First-principles data

Calculations on tetragonal Nb₅Ru (P4/mmm) with r2SCAN yield a unit-cell parameter a of 3.240 Å, a lattice parameter c of 9.816 Å, a calculated density of 9.114 g cm⁻³ and a nearest-neighbor distance averaged over all atoms of 2.804 Å.
Calculations on cubic GeSn₅N₈ (F4̄3m) with PBEsol yield a volume of 12.7 Å³/atom.
With HSE06, we obtain for rhombohedral Rb₃VSeTe₃ (R3m) a volume of 41.5 Å³/atom.
Calculations on Au8Zn2Mg (C2/m) with PET-MAD-S 1.6 (machine-learned potential) yield a VRH shear modulus G of 20.47 GPa, a Young's modulus (Voigt–Reuss–Hill average) of 57.73 GPa, a ν (Hill average) of 0.410, an aggregate compressional wave velocity VP of 2.958 km s⁻¹, a transverse acoustic velocity vT in polycrystalline form of 1.154 km s⁻¹ and a Debye characteristic temperature from elastic data of 151.5 K.
With HSE06, we obtain for orthorhombic Na₂MnS₂ (Ibam) (remark: not the ground state) a formation energy per atom of -1.19 eV atom⁻¹.
With LDA, we obtain for TiMo2S6 (Cm) (+1% biaxial strain in the (100) plane) a calculated bandgap of 0.00 eV.
With LAK, we obtain for trigonal GePb₂ (P3̄m1) a D(E) averaged from about 0.4 eV below to about 0.4 eV above EF of 0.508 states/eV per atom.
Calculations on tetragonal V₂NbCo₃ (P4/mmm) with HSEsol (remark: doubtful: it relaxed to a cell whose proportions differ from the given one's by over 8%) yield a D(E) averaged from about 0.2 eV below to about 0.2 eV above EF of 0.280 states/eV per atom, an electron spin polarization in an energy window around EF of 37.23 %, a VRH shear modulus G of 105.6 GPa, a Young's modulus (Voigt–Reuss–Hill average) of 269.8 GPa, an elastic constant C11 of 317.7 GPa and an elastic constant C12 of 144.4 GPa.
Calculations on Ba2LaTaO6 (R-3) (at 6 GPa) with r2SCAN yield a me* of 0.84 m0.
With LAK, we obtain for cubic Zr₃Cu (Pm3̄m) a D(E) averaged from about 0.2 eV below to about 0.2 eV above EF of 1.266 states/eV per atom and an avg. Fermi velocity vF of 2.557 10⁵ m/s.
Calculations on LiCd2GaTe4 (I-42m) with PBEsol (remark: doubtful) yield a hole effective mass (harmonic mean over directions) of 0.263 m0.
With PBEsol+DMFT, we obtain for trigonal NbPtSe₂Te₂ (P3̄m1) a long-time d-shell moment in the paramagnet (maximum over sites) of 0.240 μB, a largest instantaneous d-electron local moment of 1.775 μB and a quasiparticle mass renormalisation of 1.146.
With PBEsol, we obtain for Ca2Ni6Cu3Ag (Imm2) (+0.75% uniaxial strain along [001]) a volume of 14.2 Å³/atom.
Calculations on InGa4AlSb6 (Pmm2) with LDA (remark: doubtful: it includes the strain energy of another functional's geometry) yield a formation energy per atom of -0.12 eV atom⁻¹.
With PET-OMat-S (machine-learned potential), we obtain for tetragonal Sc₄Zr₂Al₂SiC (I4/mmm) (-3.6% axial strain along [100] at fixed cross-section) a strain-induced change in total energy of 13.73 meV per atom and a uniaxial tensile stress (negative in compression) of -6.044 GPa.
Calculations on Sn2Ta2SSe7 (P3m1) (+0.8% biaxial strain in the (0001) plane) with r²SCAN+D3(BJ) yield a D(E) averaged from about 0.4 eV below to about 0.4 eV above EF of 0.340 states/eV per atom, a strain-induced change in total energy of 1.471 meV per atom and an average in-plane stress (tensile positive) of 1.243 GPa.
With PBEsol, we obtain for tetragonal TaPt₃ (I4/mmm) a bulk modulus K of 290 GPa.
With rev-vdW-DF2, we obtain for orthorhombic Ga₂B₂N₃As (Imm2) (keeping the Al₂B₂N₃As lattice) a hole effective mass (harmonic mean over directions) of 0.543 m0.
Calculations on tetragonal BAl₄P₄As (I4̄) with DD-r²SCANH yield a calculated direct gap Eg,dir of 2.639 eV.
With PBEsol, we obtain for rhombohedral Pd₄AgCuAl₂ (R3̄m) a formation energy per atom of -0.58 eV atom⁻¹.
With WC, we obtain for orthorhombic ScPtPdCu (Pmmm) (remark: doubtful: it includes the strain energy of another functional's geometry) a formation energy per atom of -0.82 eV atom⁻¹.
Calculations on PtNi3 (I4/mmm) with LDA yield a total magnetic moment per atom of 0.57 μ_B/atom. Experimentally, Ni0.75Pt0.25 (alloy) has a saturation moment per atom of 0.44 μB.
Calculations on cubic Pd₃Zn (Fm3̄m) with MS2 yield a volume of 14.3 Å³/atom.
Calculations on monoclinic Zr₃TaC₂ (C2/m) with MACE-MPA-0 (machine-learned potential) yield a volume of 16.2 Å³/atom.
With HSE06, we obtain for triclinic Pb₂Cd₂SnSe₅ (P1̄) (under 2 GPa pressure) a calculated bandgap of 0.80 eV.
With PBEsol, we obtain for hexagonal ZrCo₆P₄ (P6̄m2) a volume of 11.1 Å³/atom.
With LDA, we obtain for orthorhombic ZrNAt (Pmmn) a calculated direct gap Eg,dir of 0.633 eV.
Calculations on rhombohedral In₂NAs (R3m) with r2SCAN yield a calculated density of 6.138 g cm⁻³, a nearest-neighbor distance averaged over all atoms of 2.299 Å, a unit-cell parameter a of 3.891 Å, a lattice parameter c of 19.72 Å and an average distance from the As site to its 4 nearest neighbors of 2.569 Å.
Calculations on orthorhombic Ti₄CoCu₃ (Pmm2) (keeping the Sc₄CoCu₃ lattice) with r2SCAN yield a nearest-neighbor distance averaged over all atoms of 2.581 Å and an average distance from the Ti site to its 7 nearest neighbors of 2.746 Å.
With MS0, we obtain for tetragonal BaPtIrGa₂ (I4̄m2) a D(E) averaged from about 0.2 eV below to about 0.2 eV above EF of 0.375 states/eV per atom.
Calculations on ReCl6 (P-31m) with rev-vdW-DF2 yield a D(E) averaged from about 0.2 eV below to about 0.2 eV above EF of 0.654 states/eV per atom, an electron spin polarization in an energy window around EF of 58.45 % and a highest spin magnetic moment among all atomic sites of 0.760 μB.
Calculations on monoclinic Cs₂KInH₄ (Cm) with PBEsol yield a me* of 0.62 m0.